rutile (titania), Pd dopant on a Ti site (Pd_Ti), charge +2, spin 1, about Cs symmetry, nucleus: O with 3 Ti at 1.91 to 2.10 Å, 2.7 Å from the atom with the most spin | DD-PBE0 on HSE06 geometries (remark: a lower, rearranged state exists) | isotropic hyperfine interaction with the oxygen-17 nucleus -5.66 MHz | electron–nuclear dipolar coupling constant T for ¹⁷O (A∥ = A_iso + 2T) 3.49 MHz | ¹⁷O quadrupole coupling constant -1.76 MHz | ∫(ρ↑ − ρ↓) dV over the atom's Voronoi cell 0.079 electrons
monoclinic HfO2 (P21/c), Ta on Hf's site next to interstitial H, net spin 0 μB at charge +2 and 1 μB at charge +1, in a metastable form at charge +1 | r2SCAN (remark: one charge is never the lowest (negative U); the pair isn't bound at some charges; from an extrapolated curve; such values missed their lab check) | reorganization energy in charge state +1, from the optimized geometry of charge state +2 0.75 eV | Huang–Rhys factor in charge state +1, starting from the geometry of charge state +2 13